Se₂Sr (No. 140), at 600 K; r2SCAN+rVV10; median mean free path of heat carriers 6.0 nm; median speed of heat-carrying phonons 2.1 km s⁻¹; median relaxation time of heat-carrying phonons 2.8 ps
NiO₆Sr₂Te (No. 14), at 600 K; r2SCAN+U; median mean free path of heat carriers 3.6 nm; median speed of heat-carrying phonons 2.6 km s⁻¹; median relaxation time of heat-carrying phonons 1.4 ps
BiSe₂ (No. 12), at 300 K; r2SCAN+rVV10; median mean free path of heat carriers 17 nm; median speed of heat-carrying phonons 1.4 km s⁻¹; median relaxation time of heat-carrying phonons 12 ps
AgIn₂SbTe₂ (No. 36), at 300 K; r2SCAN+rVV10; median mean free path of heat carriers 70 nm; median speed of heat-carrying phonons 1.3 km s⁻¹; median relaxation time of heat-carrying phonons 46 ps